{"formula": "Y2Ir2Al", "sg": "Immm", "xc": "r2SCAN", "Ir–Al nearest-neighbor distance [Å]": 2.53, "Y–Ir nearest-neighbor distance [Å]": 2.97}
{"formula": "Rb2TbBiSe4", "sg": "P2/m", "xc": "r2SCAN+rVV10", "Tb–Se nearest-neighbor distance [Å]": 2.90, "Bi–Se nearest-neighbor distance [Å]": 2.95, "Rb–Se nearest-neighbor distance [Å]": 3.38}
{"formula": "Mg2IrPd", "sg": "P4/mmm", "xc": "r2SCAN", "Mg–Ir nearest-neighbor distance [Å]": 2.67, "Mg–Pd nearest-neighbor distance [Å]": 2.73}
{"formula": "Mg2IrAu", "sg": "I4/mmm", "xc": "r2SCAN", "Mg–Au nearest-neighbor distance [Å]": 2.76, "Mg–Ir nearest-neighbor distance [Å]": 2.76}
{"formula": "La4Ni3Ge", "sg": "Pmm2", "xc": "r2SCAN", "shortest Ni–Ni distance [Å]": 2.42, "Ni–Ge nearest-neighbor distance [Å]": 2.48, "La–Ni nearest-neighbor distance [Å]": 2.72}
{"formula": "K2Co3S4", "sg": "Fddd", "xc": "r2SCAN", "Co–S nearest-neighbor distance [Å]": 2.19, "K–S nearest-neighbor distance [Å]": 3.30}
{"formula": "BaPdPuS3", "sg": "P21/m", "xc": "r2SCAN", "Pd–S nearest-neighbor distance [Å]": 2.41, "Pu–S nearest-neighbor distance [Å]": 2.72, "Ba–S nearest-neighbor distance [Å]": 3.12}
{"formula": "MgGaAlTe3Se", "sg": "P1", "xc": "r2SCAN+rVV10", "Al–Se nearest-neighbor distance [Å]": 2.41, "Ga–Se nearest-neighbor distance [Å]": 2.45, "Mg–Se nearest-neighbor distance [Å]": 2.59, "Al–Te nearest-neighbor distance [Å]": 2.62}
{"formula": "Hf2GeAs", "sg": "R-3m", "xc": "r2SCAN", "Hf–Ge nearest-neighbor distance [Å]": 2.69, "Hf–As nearest-neighbor distance [Å]": 2.72}
{"formula": "SrCaCuGe3", "sg": "Fmmm", "xc": "r2SCAN", "Cu–Ge nearest-neighbor distance [Å]": 2.34, "Ca–Ge nearest-neighbor distance [Å]": 3.27, "Sr–Ge nearest-neighbor distance [Å]": 3.29}
{"formula": "Mn2TiSn", "sg": "P4/mmm", "xc": "r2SCAN", "Mn–Sn nearest-neighbor distance [Å]": 2.80, "Mn–Ti nearest-neighbor distance [Å]": 2.80}
{"formula": "Sn2NbCl8", "sg": "C2/m", "xc": "r2SCAN+rVV10", "Nb–Cl nearest-neighbor distance [Å]": 2.35, "Sn–Cl nearest-neighbor distance [Å]": 2.64}
{"formula": "NiAu2Zn", "sg": "Fm-3m", "xc": "r2SCAN", "Au–Zn nearest-neighbor distance [Å]": 2.67, "Ni–Au nearest-neighbor distance [Å]": 2.67}
{"formula": "Sr2(O2)Br3", "sg": "C2/m", "xc": "r2SCAN+rVV10", "shortest O–O distance [Å]": 1.34, "Sr–O nearest-neighbor distance [Å]": 2.47, "Sr–Br nearest-neighbor distance [Å]": 3.07}
{"formula": "RbCuInBr6", "sg": "P1", "xc": "r2SCAN+U+rVV10", "Cu–Br nearest-neighbor distance [Å]": 2.44, "In–Br nearest-neighbor distance [Å]": 2.56, "Rb–Br nearest-neighbor distance [Å]": 3.34}
{"formula": "Sc3ZrGe2C2", "sg": "P3m1", "xc": "r2SCAN", "Sc–C nearest-neighbor distance [Å]": 2.28, "Zr–C nearest-neighbor distance [Å]": 2.28, "Zr–Ge nearest-neighbor distance [Å]": 2.91, "Sc–Ge nearest-neighbor distance [Å]": 2.92}